Computed values

NiCuF₈ (C2/c, monoclinic) | HSE06 hybrid DFT | theoretical least direct gap 2.43 eV
MoIn₂O₆ (Pbcn, orthorhombic) | r2SCAN meta-GGA | theoretical least direct gap 2.67 eV
Ta₂SiO₇ (C2, monoclinic) | r2SCAN+rVV10 | theoretical least direct gap 3.91 eV
NiFe2O4 (C2/m) | HSE06 hybrid DFT | theoretical least direct gap 2.52 eV | density 5.41 g/cm³ [experiment: NiFe2O4 (trevorite, Fd-3m): density = 5.37 g/cm³ (X-ray)]